Simulation summary

r²SCAN+rVV10 gives SnSc₂Te₄ in C2/m, #12 a bulk modulus B_0 of 39 GPa.
r²SCAN+rVV10 predicts that Co2PdTa4S12 in C2/m has a plasma energy of 0.46 eV, a √⟨v_F²⟩ of 2.36 ×10⁵ m/s, a λ × ρ_0 of 608 ×10⁻¹⁶ Ω m², a lowest free-carrier plasma energy of 0.09 eV, a highest plasma frequency ω_p in any direction of 0.73 eV and an electrical resistivity times electron mean free path (ρ·λ) for transport along the best axis of 267 ×10⁻¹⁶ Ω m².
r²SCAN predicts that La2PdPt3In2 in P3m1 has a La 5d PDOS per atom integrated over occupied states of 2.1, an occupied La 5d band center relative to the Fermi level of -2.79 eV, a La 4f PDOS per atom integrated over occupied states of 0.2, an occupied La 4f band center relative to the Fermi level of -2.41 eV, a Pd 4d PDOS per atom integrated over occupied states of 9.3 and an occupied Pd 4d band center relative to the Fermi level of -3.03 eV.
r²SCAN predicts that IrCoSc in Imma, #74 has an average imaginary part of the interband relative permittivity (800–2500 nm) of 46.